In experiments on undoped Cu2ZnSiS4 (wurtz-stannite, Pmn21), the band gap is 2.97 eV (300 K, indirect). Within HSE12, Ta substituting for Cu in wurtz-stannite CZSiS (with 12.5% tantalum) (remark: doubtful: the cell isn't fully relaxed) is found to have a theoretical maximum bandgap in the neighbourhood of the Fermi energy of 1.501 eV, a theoretical HOMO-LUMO energy gap ΔE_HL of 0.513 eV, a total magnetic moment per cell of 2 μ_B and a maximum atom-resolved spin moment of 0.853 μ_B. Cs3H2F in P-3m1 was studied in DFT-HSE06, where its theoretical maximum bandgap in the neighbourhood of the Fermi energy equals 3.817 eV and its theoretical HOMO-LUMO energy gap ΔE_HL equals 3.817 eV. Sn substituting for Tl in TaTlRa2O6 in Fm-3m (on 1 of 4 sublattice sites) was studied in DFT-HSE06, where its theoretical maximum bandgap in the neighbourhood of the Fermi energy equals 3.205 eV and its theoretical HOMO-LUMO energy gap ΔE_HL equals 0.000 eV. Within MS2, Br substituting for S (next to 1 Pt and 2 Sn) in PtSn2S6 in C2/m (on 1 of 18 sublattice sites) is found to have a theoretical maximum bandgap in the neighbourhood of the Fermi energy of 1.320 eV and a theoretical HOMO-LUMO energy gap ΔE_HL of 0.000 eV. Within HISS, tavorite VPO4F (remark: doubtful) is found to have a theoretical maximum bandgap in the neighbourhood of the Fermi energy of 3.987 eV. P substituting for Se (site 4 of 4) in 4M-yttrium selenide fluoride (on 1 of 16 sublattice sites) was studied in PBE0 (remark: doubtful: the run may have ended in a false, metastable or unconverged electronic or spin state), where its theoretical maximum bandgap in the neighbourhood of the Fermi energy equals 2.410 eV and its theoretical HOMO-LUMO energy gap ΔE_HL equals 0.462 eV. Zn substituting for In in CrInBaF6 in P3m1 (on 1 of 6 sublattice sites) was studied in DFT-HSE06, where its theoretical maximum bandgap in the neighbourhood of the Fermi energy equals 2.114 eV, its theoretical HOMO-LUMO energy gap ΔE_HL equals 2.114 eV, its total magnetic moment per cell equals 19 μ_B and its maximum atom-resolved spin moment equals 2.574 μ_B. Within DFT-HSE06, Cd substituting for Ag in Cs3Ag3P2 in R-3m (1 in 12) is found to have a theoretical maximum bandgap in the neighbourhood of the Fermi energy of 1.931 eV and a theoretical HOMO-LUMO energy gap ΔE_HL of 0.000 eV. A neutral Zn vacancy in CsKZnSn in Ama2 (32-atom cell) was studied in GW (G0W0 from r2SCAN), where its theoretical maximum bandgap in the neighbourhood of the Fermi energy equals 0.545 eV and its theoretical HOMO-LUMO energy gap ΔE_HL equals 0.545 eV. Within DD-RSH-CAM, S substituting for Cl (site 1 of 6) in TcKCl3 in Cc (on 1 of 24 sublattice sites) (remark: doubtful) is found to have a theoretical maximum bandgap in the neighbourhood of the Fermi energy of 3.450 eV. Within DFT-HSE06, a neutral Ga interstitial in Sc4GaAl3N8 in Cm (32-atom cell) is found to have a theoretical maximum bandgap in the neighbourhood of the Fermi energy of 1.329 eV and a theoretical HOMO-LUMO energy gap ΔE_HL of 0.000 eV. ZnSnSi2O7 in C2/c was studied in CAM-B3LYP, where its theoretical maximum bandgap in the neighbourhood of the Fermi energy equals 8.018 eV and its theoretical HOMO-LUMO energy gap ΔE_HL equals 8.018 eV.